First-principles data

## two-atom system of uncharged K and Ge in free space, lowest potential curve found, separated-atom asymptote set to zero
scalar-relativistic ωB97M-V results
remark: not checked against measurements
potential energy of interaction with the atoms 1.1 Å apart: 70.92 eV
potential energy of interaction with the atoms 1.2 Å apart: 47.62 eV
potential energy of interaction with the atoms 1.3 Å apart: 32.13 eV
potential energy of interaction with the atoms 1.4 Å apart: 21.88 eV
potential energy of interaction with the atoms 1.5 Å apart: 15.07 eV
potential energy of interaction with the atoms 1.6 Å apart: 10.48 eV

## the reactant complex of the gas-phase reaction Al(CH3CH(CH3)O)(CH3)2 + Si(OOH)(OSiH3)3 → Al(OOSi(OSiH3)3)(CH3CH(CH3)O)(CH3) + CH4, singlet; second reactant: a molecular model of a hydroperoxide; surface modeled: silica
PW6B95-D3(BJ)//ωB97X-D3(BJ) results
remark: not checked against measurements
H − H(separated reactants) at 298 K: -102.1 kJ mol⁻¹

## polar o-phase of Hf₀.₅Zr₀.₅O₂ (Pca2₁), (101) growth plane, +1% biaxial strain, disorder represented by a single quasi-random Hf₁₆Zr₁₆O₆₄ supercell
r2SCAN+rVV10 results
remark: not checked against measurements
εr^S (static, mean): 23.8
εzz^S (static, z along the film normal): 22.2
one third of the trace of the optical dielectric tensor: 4.90
ε11^S (static, a = long axis): 20.4
b-axis static k value at fixed strain: 26.5
static dielectric tensor component ε33 at fixed strain, with 3 along the polar axis c: 24.6

## aqueous cleavage of the Si-N bond of SiCl(OH)2-NHSiH3 (a cluster model of nitride with leftover Cl) by water (helped by H3PO4), extra explicit waters: 3, etchant: 1 M, mechanism: associative
ωB97M-V/C-PCM//B3LYP-D4 results
remark: this method missed its lab check; ωB97M-V's Si-N barriers are far below those from measured etch rates
Gibbs free energy of activation ΔG‡ at 25 °C for the greatest climb from the reactants or any previously reached minimum: 48.5 kJ mol⁻¹
log10 of the pseudo-first-order Eyring rate constant per bond in s⁻¹ at 25 °C and 1 mol/L etchant: 4.3

## tetragonal (P42/nmc) Hf0.5Zr0.5O2 with Al on 9.38% of the cation sites and P on 9.38% of the cation sites, stress-free, one quasi-random Hf13Zr13Al3P3O64 cell
r2SCAN+rVV10 results
remark: not checked against measurements; the tetragonal cell is distorted, and is tetragonal only on average
one third of the trace of the optical dielectric tensor: 4.57

## [CaF(OH)(H₂O)₆](aq), distorted square antiprismatic, singlet
B3LYP-D4/C-PCM with no outer waters results
highest ν_harm: 3844 cm⁻¹

## amorphous Ta₂O₅ surface with an OH density of 4.7 nm⁻², reaction O-H* + Hf(NMe2)4 → O-Hf(NMe2)3* + HNMe2 (Hf(NMe2)4 = tetrakis(dimethylamido)hafnium) at a full inhibitor layer of acetic acid (bound by AcOH + OH* → C2H3O2* + H2O; 3.9 per nm²), less one molecule per cell,, in-plane cell area 1.27 nm²
optB88-vdW//r2SCAN+rVV10 results
remark: not checked against measurements; from a constrained structure, not a true saddle; one patch of a glass that a learned potential made; the slab has a lower form
transition-state energy relative to the separated reactants: -1.81 eV

## amorphous In-Ga oxide (In:Ga = 2:1), O vacancy (charge +1; the missing O was bonded to 1 In and 2 Ga; nearest metals Ga at 1.8 Å, Ga at 2.1 Å, In at 2.3 Å, In at 3.1 Å and In at 3.5 Å)
LAK on r2SCAN geometries results
remark: not checked against measurements; a learned potential made the glass; it may ionize in a larger cell; this form is never the stable one in HSE06
standard deviation σ of the entire In, Ga and H hyperfine pattern in ESR: 97.8 mT
RMS field spread σB of the whole In, Ga and H EPR hyperfine pattern about its center of gravity (largest single-nucleus contribution excluded): 64.2 mT
spin participation number divided by the number of atoms in the cell (N ≈ 180): 0.046

## GaAs, antisite Ga on the As sublattice (Ga_As), charge -1, spin 1/2, about C3v symmetry, nucleus: Ga with 3 As at 2.45 to 2.46 Å and 1 Ga at 2.55 Å, 2.55 Å from the atom with the most spin
DD-PBE0 on HSE06 geometries results
remark: the isotropic part lacks core polarization
Fermi contact term for ⁶⁹Ga: 461 MHz
axial hyperfine coupling constant b of ⁶⁹Ga (with A∥ = a + 2b): 59.4 MHz

## second transition state in the aqueous cleavage of the Si-Si bond of Si(SiH3)F2-SiH3 (a cluster model of silicon) by HF2⁻, 3 further explicit waters, etchant at 1 mol/L, associative path; at this point: Si-F forms and H transfer
ωB97M-V/SMD//B3LYP-D4 results
Si-Si Wiberg bond order (bond to the leaving group): 0.86
IAO net charge q(Si) of the central atom: 1.28 e
IAO partial charge of the leaving silicon atom: 0.24 e
Si-F Wiberg bond order (forming bond): 0.18

## wurtzite-structure ZnO with 4.17% of its cation sites occupied by Ca, no applied stress, one SQS realization with cell contents Zn₄₆Ca₂O₄₈
r2SCAN+rVV10 results
average Z*_Born(Zn) for directions perpendicular to c: 2.08 e
mean c-axis Born effective charge of Zn: 2.12 e
average Z*_Born(Ca) for directions perpendicular to c: 2.28 e
mean c-axis Born effective charge of Ca: 2.37 e
average Z*_Born(O) for directions perpendicular to c: -2.09 e
mean c-axis Born effective charge of O: -2.13 e

## 3C-SiC, Fe-on-Si substitution (Fe_Si), neutral, defect concentration 1 × 10²⁰ cm⁻³
PBEsol (partly with r2SCAN force constants) + T-matrix and Boltzmann transport results
remark: the same calculation in r2SCAN missed its lab check; from a small supercell, whose images affect the defect strongly
mean defect-induced phonon scattering rate at 2 THz: 0.13 ns⁻¹
mean defect-induced phonon scattering rate at 3 THz: 0.79 ns⁻¹
mean defect-induced phonon scattering rate at 4 THz: 3.6 ns⁻¹
mean defect-induced phonon scattering rate at 6 THz: 100 ns⁻¹
mean defect-induced phonon scattering rate at 8 THz: 110 ns⁻¹
mean defect-induced phonon scattering rate at 12 THz: 70 ns⁻¹

## polar orthorhombic (Pca21) ZrO₂ with Gd on 18.8% of the cation sites and compensating vacancies on 4.69% of the O sites, at zero stress, single quasirandom Zr₂₆Gd₆O₆₁ supercell without domain walls, tensor axes: 1 long axis, 3 along P (P = 0 in fluorite)
DFT (PBEsol) results
remark: not checked against measurements; the polar phase is strongly distorted; a more distorted form of the stress-free polar phase is lower; linear only in small strains
elastic constant C44: 61 GPa
elastic constant C55: 53 GPa
elastic constant C66: 69 GPa

## amorphous Al2O3 with 7.2 F per nm², reaction aniline → NHPh* + H* (by N-H scission), 1.11 nm² cell
r2SCAN+rVV10 results
remark: not checked against measurements; one patch of a glass that a learned potential made; the slab has a lower form
reaction energy before product desorption, relative to the separated reactants: -0.40 eV

## Al₀.₂₅Ga₀.₇₅N(0001) with an overlayer of Al₂O₃, O atom (bonded to 3 Al at 1.77 to 2.01 Å; 4.5 Å from the defect's centre; 5.1 Å into the amorphous Al2O3 from the interface at the N face (000-1) of Al0.25Ga0.75N) at an O vacancy (charge +2; 3.2 Å into the amorphous Al2O3 from the interface at the N face (000-1) of Al0.25Ga0.75N) in a stack
HSE06 hybrid DFT results
remark: one small model of the interface; the glass has partly ordered; includes a wider rearrangement of the stack; atoms move off their sites
ground-state IAO charge of O: -0.90 e

## gaseous PF3, name: phosphorus trifluoride
r2SCAN-D4//ωB97X-D3(BJ) results
remark: this method's mean absolute error is over its lab check's limit
IE_v: 11.82 eV

## product complex of the gas-phase protolysis Sc(N(CH3)2)3 + HCl → Sc(N(CH3)2)2Cl + HN(CH3)2, singlet state
ωB97X-D3(BJ) results
H-N internuclear distance for the bond formed in going from reactants to products: 1.02 Å
H-N MBO (bond formed on reaction): 0.94

## gas-phase ion-pair dissociation e⁻ + COCl₂ → ClCO⁺ + Cl⁻ + e⁻
B2GP-PLYP-D3(BJ)//ωB97X-D3(BJ) results
remark: not checked against measurements
thermochemical reaction threshold ΔE(0 K): 7.96 eV

## clean CoSi₂(111) surface with Si–Co–Si trilayer termination, I atom (bonded to Co and Si of the surface; one of 2 alike) of reacted SiH2I2 (split into SiH2 (on Co and Si) and 2 × I (on Co and Si)), adsorbed at an areal density of 0.91/nm²
RPBE ΔSCF on r2SCAN+rVV10 geometries results
remark: its lab check passed, but had no case like this; other products may be lower
I 3d5/2 binding energy (referenced to the Fermi level, calibrated to one measured line): 619.46 eV

## amorphous Si₃N₄ substrate covered with NH₂ at 4.3 per nm² and NH at 4.3 per nm², etch step (*N)3Si(NH2) + HF(g) → (*N)3SiF + NH3(g) (HF replacing NH2), initial d(Si-N) = 1.72, 1.75, 1.77, 1.77 Å at the reacting Si, 1.72 Å bond broken, cell area 1.16 nm²
r2SCAN+rVV10 results
remark: its edge-sharing tetrahedra may be unusually reactive; one patch of a glass that a learned potential made; one site of one small amorphous model; the surface is metastable, as it has a lower form
computed band gap Eg of the thin slab after reaction (surface states included, any gas-phase product removed): 3.86 eV

## NH3 adsorbed on Si-terminated TaSi2(10-12)
rev-vdW-DF2 results
remark: this method missed its lab check on binding energies
harmonic-oscillator adsorption free energy at 10 Pa, 200 °C: 0.31 eV
harmonic-oscillator adsorption free energy at 10 Pa, 300 °C: 0.54 eV
harmonic-oscillator adsorption free energy at 10 Pa, 400 °C: 0.77 eV

## isolated Ti atom on suspended pristine graphene, adsorption configuration, supercell of 72 atoms excluding the adatom
r2SCAN+rVV10 results
WF, atom side: 3.64 eV

## the reaction Mo(OH)* → MoO* + H* on Si-terminated Mo5Si3(110)
harmonic transition-state theory on rev-vdW-DF2 results
remark: this method missed its lab check on barriers; the barrier may be too low, as DFT didn't follow the whole path
log10 kf(200 °C) in s⁻¹: 2.3
log10 kf(300 °C) in s⁻¹: 4.1
log10 kf(400 °C) in s⁻¹: 5.3
log10 of the reverse rate coefficient in s⁻¹ per surface site at 300 °C, for unit coverages of the reacting species: 1.9

## the asymmetric 51.7° grain boundary (6 -8 5)/(2 0 -1) (Σ25) in bcc Mo
r2SCAN meta-GGA results
area-normalised excess volume: 0.22 Å
minimum Mo-Mo distance: 2.49 Å

## AuAl₂ (No. 225), oxygen trapped by the aluminum vacancy, O–Al coordination number 3, V_Al rearranged to V_Au + Au_Al, vacancy E_f included, references: H₂O (giving off H₂) for O, the pure element for Al
r2SCAN meta-GGA results
remark: not checked against measurements
solution energy E_sol excluding zero-point energy: 1.61 eV
heat of solution with zero-point correction: 1.38 eV

## amorphous In-Ga oxide (In:Ga = 3:1), In atom (neighbours O at 2.06, 2.06, 2.20, 2.22, 2.37 and 2.58 Å; nearest metal Ga at 3.05 Å; 4.5 Å from the defect) at an O vacancy (charge +1; the missing O was bonded to 3 In and 1 Ga; nearest metals Ga at 1.7 Å, In at 1.9 Å, In at 2.4 Å, In at 3.2 Å and Ga at 3.4 Å)
LAK on r2SCAN geometries results
remark: a learned potential made the glass; it may ionize in a larger cell; this form is never the stable one in HSE06
site-projected s spin magnetisation (PAW sphere): 0.005 electrons
p spin population ρp inside the atom's PAW sphere: 0.003 electrons
d-projected spin population within the atomic PAW sphere: 0.001 electrons

## SiO₂/Si(001) stack compressed biaxially by 1.5%, Si atom (bonded to 4 O at 1.60 to 1.62 Å; 1.1 Å into the amorphous SiO2 from the interface) in a stack
PBEsol ΔSCF on HSE06 geometries results
remark: atoms' shifts narrowly missed their lab check; one small model of the interface; the frozen core made Si's shifts 12% too large in test molecules; includes this model's interface dipole
silicon 2p binding energy minus its average over the interior of the Si layer: 3.29 eV
initial-state Si 2p core-level shift with respect to the average line position in the Si interior: 1.44 eV
final-state contribution to the Si 2p core-level shift relative to the mean line inside the silicon: 1.85 eV

## Co(0001) with adsorbed Co(CH₂CHCH)(CO)₃
rev-vdW-DF2 results
nearest-neighbour distance from adsorbate Co to surface Co: 2.33 Å
minimum adsorbate–surface C–Co distance: 1.96 Å
minimum adsorbate–surface O–Co distance: 2.18 Å
length of the longest Co-C bond within the adsorbed species: 2.10 Å
longest C-C bond length in the adsorbate: 1.45 Å
C-H bond length of the adsorbed species: 1.14 Å

## a-Y₂Si₂O₇, reaction Y-O + HF → Y-F + H-O of one molecule with one Y-O bond, lowest of all such bonds tested
rev-vdW-DF2 on r2SCAN+rVV10 geometries results
remark: the same calculation in r2SCAN+rVV10 missed its lab check on reaction energies; a learned potential made the glass; the search is unsure in glasses with a metal; the attacked bond doesn't fully break
ΔE_rxn (vs. free molecule + empty glass, negative = favourable): -2.04 eV

## gaseous HfCl2Br, name: bromodichlorohafnium
ωB97M-V//ωB97X-D3(BJ) results
Hf 5d contribution to the orbital occupied by the extra electron at the optimized anion geometry: 53 %
Hf 6s contribution to the orbital occupied by the extra electron at the optimized anion geometry: 40 %
share of the attached electron's orbital in the relaxed anion not accounted for by the isolated atoms' occupied shells: 6 %
RMS orbital radius of the additional electron in the relaxed negative ion: 2.0 Å

## amorphous In2O3, In atom (bonded to 5 O at 2.08 to 2.23 Å) (the lower in coupling of 2 such), defect-free, quenched sample 4
r2SCAN with semicore states results
remark: such values missed their lab check, which had only other elements; a learned potential made the glass; the sign means little, as η is near 1
nuclear quadrupole interaction constant C_Q(¹¹⁵In): -113 MHz

## amorphous In-Zn oxide (In:Zn = 1:3), Zn atom (bonded to 4 O at 1.89 to 2.03 Å), defect-free, quenched sample 4
r2SCAN with semicore states results
remark: such values missed their lab check; a learned potential made the glass
C_Q(⁶⁷Zn): -17.9 MHz